isolated neutral Ru–Ru atom pair, zero of energy at infinitely separated atoms, lowest electronic state obtained by scalar-relativistic CCSD(T) (remark: not checked against measurements) → interaction energy (0.5 Å apart) 2783.5 eV, interaction energy (0.6 Å apart) 1586.0 eV, interaction energy (0.7 Å apart) 931.4 eV, interaction energy (0.8 Å apart) 538.0 eV, interaction energy (0.9 Å apart) 312.1 eV, interaction energy (1 Å apart) 184.1 eV